Compound	Symmetry	Case	Functional	Remark	Result
palladium chromium telluride PdCr2Te4	I41/amd	neutral Te-on-Cr antisite defect (TeCr), 28-atom host supercell	mTASK	-	DOS within ~0.4 eV of EF 0.459 states/eV per atom; degree of spin polarisation around EF -10.33 %; M_tot per cell 19.68 μB; largest atomic spin magnetic moment 3.639 μB
beta′-Mg9Si5	-	In on the Mg site (InMg) (4-fold site), sublattice concentration 1/18	r²SCAN+SOC	doubtful: it includes the strain energy of another functional's geometry	ΔE_sub 0.88 eV